underdense amorphous InGaZnO₄ of density 5.53 g/cm³, O atom (bonded to 1 In, 2 Ga and 1 Zn; 3.66 Å from the defect) at interstitial H (charge -1; as H on metal; nearest metals Zn at 1.6 Å, Zn at 2.0 Å, Zn at 2.6 Å, Ga at 3.1 Å and Ga at 3.2 Å) | HSE06 on r2SCAN geometries (remark: such values missed their lab check; a learned potential made the glass; usually not the lowest form at this charge; the sign means little, as η is near 1) | quadrupole coupling C_Q of ¹⁷O: -3.10 MHz
amorphous oxide with a metal composition of In:Ga:Zn = 1:3:2, O atom (bonded to 2 Ga and 1 Zn; 3.27 Å from the defect) at an O vacancy (charge +2; the missing O was bonded to 1 In, 1 Ga and 1 Zn; nearest metals Zn at 1.7 Å, Ga at 2.0 Å, In at 2.3 Å, Ga at 2.6 Å and Ga at 2.8 Å) | r2SCAN (remark: such values missed their lab check; a learned potential made the glass) | quadrupole coupling C_Q of ¹⁷O: 4.66 MHz | field-gradient asymmetry η: 0.86
amorphous In-Ga mixed oxide with a molar In-to-Ga ratio of 1:1, O atom (bonded to 1 In and 2 Ga; 3.67 Å from the defect) at an O vacancy (charge 0; the missing O was bonded to 1 In and 2 Ga; nearest metals Ga at 1.6 Å, In at 1.6 Å, Ga at 2.7 Å, Ga at 3.0 Å and In at 3.2 Å) | HSE06 on r2SCAN geometries (remark: such values missed their lab check; a learned potential made the glass) | quadrupole coupling C_Q of ¹⁷O: 5.36 MHz
amorphous In-Ga mixed oxide with a molar In-to-Ga ratio of 3:1, O atom (bonded to 2 In and 1 Ga; to 3 In and 1 Ga without the defect; 2.02 Å from the defect) at interstitial H (charge -1; as a hydroxyl; nearest metals In at 2.5 Å, In at 2.7 Å, In at 2.7 Å, In at 2.7 Å and In at 2.8 Å) | r2SCAN (remark: such values missed their lab check; a learned potential made the glass; it may ionize in a larger cell; metals trap two of the electrons, and in HSE06 such forms are almost never as stable as charge +1) | quadrupole coupling C_Q of ¹⁷O: 4.01 MHz | field-gradient asymmetry η: 0.23
amorphous oxide with a metal composition of In:Ga:Zn = 3:1:1, O atom (bonded to 2 In and 1 Ga at 1.84 to 2.10 Å), quenched structure 1, no defects | r2SCAN with semicore states (remark: such values missed their lab check; a learned potential made the glass) | quadrupole coupling C_Q of ¹⁷O: 5.51 MHz